First-principles data

PET-OMat-S (machine-learned potential) predicts that orthorhombic ZrHf5P2As2 (space group #38) (remark: doubtful: it relaxed to a cell whose proportions differ from the given one's by over 8%) has an average volume per atom of 19.7 Å^3/atom.

HSE gives Ge substituting for P (next to 1 Ga and 3 In) in In4GaP2As3 (space group P1) (1 in 6) a calculated widest band gap in the vicinity of the Fermi level of 0.559 eV and a calculated energy gap between occupied and unoccupied states of 0.000 eV.